Computed values

* half-Heusler TiIrSb, conduction-band electrons: r2SCAN + SOC (remark: The undoped crystal's own electrons and holes change the coefficient by 10 μV/K or more up to 10¹⁹ per cm³ at 900 K, and the second set's often at heavier doping and lower temperature too. Those values hang on the gap, and on giving electrons and holes the same relaxation time. HSE06 gives these bands a gap of 1.59 eV) Seebeck coefficient α for a doping density of 1e+18/cm³ at 900 K -354 μV K⁻¹, Seebeck coefficient α for a doping density of 1e+19/cm³ at 900 K -541 μV K⁻¹, Seebeck coefficient α for a doping density of 1e+20/cm³ at 900 K -358 μV K⁻¹, Seebeck coefficient α for a doping density of 1e+21/cm³ at 900 K -192 μV K⁻¹
* Ba2ZnGe2OS6 (P-421m): r2SCAN thermal expansion coefficient along the a axis at 300 K 9.1 ppm/K, αb (300 K) 9.1 ppm/K, c-axis CTE at 300 K 13.7 ppm/K